Q: What does PBEsol give for the (010) surface of Th2SiGe in Pmc21 (11.7 Å film)?
A: The vacuum work function is 3.4 eV.

Task: estimate the r2SCAN+rVV10 result for the (10-10) TaNb2C3 surface in P-3m1 (8.2 Å slab).
Answer: vacuum work function 4.2 eV

Q: What does PBE give for the (001) surface of PtCu4 in Immm (6.6 Å film)?
A: The vacuum work function is 4.4 eV.

Task: estimate the LDA result for the (100) surface of Mo2AsP in Pmn21 (8.3 Å film).
Answer: vacuum work function 4.5 eV

Q: What does PBEsol give for the (0001) AuAg2 surface in P-3m1 (14.5 Å slab)?
A: The vacuum work function is 4.7 eV.

Task: estimate the LDA result for the (11-20) MoP surface in P-6m2 (9.7 Å slab).
Answer: vacuum work function 4.8 eV

Task: estimate the optB88-vdW result for the (11-20) surface of PdAu in P-6m2 (8.4 Å film).
Answer: vacuum work function 5.4 eV

Task: estimate the PBE result for the (100) Ga3SbS4 surface in I4/mmm (5.5 Å slab).
Answer: vacuum work function 4.2 eV

Q: What does RPBE give for the (100) ordered NiGe0.5Si0.5 surface in Pmn2_1 (3.4 Å slab)?
A: The vacuum work function is 4.5 eV.

Task: estimate the PBE result for the (100) CoAuSi2 surface in Pmn2_1 (5.3 Å slab).
Answer: vacuum work function 4.6 eV

Task: estimate the r2SCAN result for the (111) L12 LaPd3 surface in Pm-3m (7.2 Å slab).
Answer: vacuum work function 3.6 eV

Q: What does LDA give for the (100) surface plane of lautite (CuAsS) (16.8 Å slab)?
A: The vacuum work function is 4.5 eV.